First-principles data

With scalar-relativistic LDA, we obtain for an isolated neutral Rh–Sb atom pair (lowest-lying state found, measured from the free-atom dissociation limit) (remark: not checked against measurements) an interaction energy at a separation of 0.35 Å of 8760.2 eV, an interaction energy at a separation of 0.4 Å of 6033.9 eV, an interaction energy at a separation of 0.45 Å of 4352.9 eV, an interaction energy at a separation of 0.5 Å of 3238.6 eV, an interaction energy at a separation of 0.6 Å of 1843.9 eV and an interaction energy at a separation of 0.7 Å of 1054.2 eV.

With scalar-relativistic ωB97M-V, we obtain for an isolated neutral In–Cs atom pair (lowest-lying state found, measured from the free-atom dissociation limit) (remark: not checked against measurements) an interaction energy at a separation of 2.4 Å of 1.980 eV, an interaction energy at a separation of 2.6 Å of 0.734 eV, an interaction energy at a separation of 2.8 Å of 0.068 eV and an interaction energy at a separation of 3 Å of -0.258 eV.

Calculations on an isolated neutral Cd–I atom pair (lowest-lying state found, measured from the free-atom dissociation limit) with scalar-relativistic Hartree-Fock (remark: not checked against measurements) yield an interaction energy at a separation of 2.4 Å of -0.571 eV and an interaction energy at a separation of 2.6 Å of -1.053 eV.

Calculations on an isolated pair of neutral Tc and Sn atoms (lowest electronic state found, relative to the separate atoms) with scalar-relativistic ωB97M-V (remark: not checked against measurements) yield an interaction energy at a separation of 1.4 Å of 45.50 eV, an interaction energy at a separation of 1.5 Å of 30.07 eV, an interaction energy at a separation of 1.6 Å of 19.19 eV, an interaction energy at a separation of 1.8 Å of 6.575 eV, an interaction energy at a separation of 2 Å of 1.070 eV and an interaction energy at a separation of 2.2 Å of -1.168 eV.

With scalar-relativistic CCSD(T), we obtain for an isolated neutral Cr–Mn atom pair (lowest-lying state found, measured from the free-atom dissociation limit) (remark: not checked against measurements) an interaction energy at a separation of 0.6 Å of 531.2 eV, an interaction energy at a separation of 0.7 Å of 279.1 eV, an interaction energy at a separation of 0.8 Å of 154.6 eV, an interaction energy at a separation of 0.9 Å of 88.56 eV, an interaction energy at a separation of 1 Å of 50.67 eV and an interaction energy at a separation of 1.1 Å of 28.30 eV.

With scalar-relativistic ωB97M-V, we obtain for an isolated neutral Se–Os atom pair (lowest-lying state found, measured from the free-atom dissociation limit) (remark: not checked against measurements; lacks spin-orbit coupling, which matters here) an interaction energy at a separation of 1.8 Å of 0.380 eV and an interaction energy at a separation of 2 Å of -2.688 eV.

Calculations on an isolated neutral Al–Ca atom pair (lowest-lying state found, measured from the free-atom dissociation limit) with scalar-relativistic PBE0 (remark: not checked against measurements) yield an interaction energy at a separation of 1.6 Å of 9.021 eV, an interaction energy at a separation of 1.8 Å of 4.916 eV, an interaction energy at a separation of 2 Å of 2.419 eV, an interaction energy at a separation of 2.2 Å of 0.924 eV, an interaction energy at a separation of 2.4 Å of 0.112 eV and an interaction energy at a separation of 2.6 Å of -0.237 eV.

With scalar-relativistic LDA, we obtain for an isolated neutral Kr–Ta atom pair (lowest-lying state found, measured from the free-atom dissociation limit) (remark: not checked against measurements) an interaction energy at a separation of 0.35 Å of 8940.9 eV, an interaction energy at a separation of 0.4 Å of 6106.6 eV, an interaction energy at a separation of 0.45 Å of 4306.2 eV, an interaction energy at a separation of 0.5 Å of 3087.8 eV, an interaction energy at a separation of 0.6 Å of 1615.1 eV and an interaction energy at a separation of 0.7 Å of 904.4 eV.

Calculations on an isolated neutral Mg–Ga atom pair (lowest-lying state found, measured from the free-atom dissociation limit) with scalar-relativistic CCSD(T) (remark: not checked against measurements) yield an interaction energy at a separation of 1.1 Å of 39.85 eV, an interaction energy at a separation of 1.2 Å of 27.34 eV, an interaction energy at a separation of 1.3 Å of 19.32 eV, an interaction energy at a separation of 1.4 Å of 13.92 eV, an interaction energy at a separation of 1.5 Å of 10.14 eV and an interaction energy at a separation of 1.6 Å of 7.414 eV.

Calculations on an isolated neutral P–Sb atom pair (lowest-lying state found, measured from the free-atom dissociation limit) with scalar-relativistic Hartree-Fock (remark: not checked against measurements) yield an interaction energy at a separation of 2.2 Å of -0.783 eV.

Calculations on an isolated neutral Be–Ar atom pair (lowest-lying state found, measured from the free-atom dissociation limit) with scalar-relativistic Hartree-Fock (remark: not checked against measurements) yield an interaction energy at a separation of 1.3 Å of 9.348 eV, an interaction energy at a separation of 1.4 Å of 6.590 eV, an interaction energy at a separation of 1.5 Å of 4.819 eV, an interaction energy at a separation of 1.6 Å of 3.668 eV, an interaction energy at a separation of 1.8 Å of 2.369 eV and an interaction energy at a separation of 2 Å of 1.668 eV.

Calculations on an isolated neutral Ne–Rb atom pair (lowest-lying state found, measured from the free-atom dissociation limit) with scalar-relativistic LDA (remark: not checked against measurements) yield an interaction energy at a separation of 0.2 Å of 7126.9 eV, an interaction energy at a separation of 0.25 Å of 4498.6 eV, an interaction energy at a separation of 0.3 Å of 2953.2 eV, an interaction energy at a separation of 0.35 Å of 2010.4 eV, an interaction energy at a separation of 0.4 Å of 1418.1 eV and an interaction energy at a separation of 0.45 Å of 1034.5 eV.

With scalar-relativistic MP2, we obtain for an isolated neutral Si–Cu atom pair (lowest-lying state found, measured from the free-atom dissociation limit) (remark: not checked against measurements) an interaction energy at a separation of 0.5 Å of 791.6 eV, an interaction energy at a separation of 0.6 Å of 460.1 eV, an interaction energy at a separation of 0.7 Å of 270.0 eV, an interaction energy at a separation of 0.8 Å of 154.2 eV, an interaction energy at a separation of 0.9 Å of 90.06 eV and an interaction energy at a separation of 1 Å of 54.23 eV.

With scalar-relativistic LDA, we obtain for an isolated neutral As–Bi atom pair (lowest-lying state found, measured from the free-atom dissociation limit) (remark: not checked against measurements; lacks spin-orbit coupling, which matters here) an interaction energy at a separation of 1.8 Å of 2.545 eV, an interaction energy at a separation of 2 Å of -2.316 eV and an interaction energy at a separation of 2.2 Å of -4.097 eV.

With scalar-relativistic r2SCAN, we obtain for an isolated pair of neutral Ni and Ga atoms (lowest electronic state found, relative to the separate atoms) (remark: not checked against measurements) an interaction energy at a separation of 1.2 Å of 33.46 eV, an interaction energy at a separation of 1.3 Å of 19.57 eV, an interaction energy at a separation of 1.4 Å of 11.06 eV, an interaction energy at a separation of 1.5 Å of 5.766 eV, an interaction energy at a separation of 1.6 Å of 2.480 eV and an interaction energy at a separation of 1.8 Å of -0.728 eV.

With scalar-relativistic ωB97M-V, we obtain for an isolated neutral Be–Ne atom pair (lowest-lying state found, measured from the free-atom dissociation limit) (remark: not checked against measurements) an interaction energy at a separation of 0.6 Å of 81.87 eV, an interaction energy at a separation of 0.7 Å of 46.21 eV, an interaction energy at a separation of 0.8 Å of 26.37 eV, an interaction energy at a separation of 0.9 Å of 15.36 eV, an interaction energy at a separation of 1 Å of 9.224 eV and an interaction energy at a separation of 1.1 Å of 5.790 eV.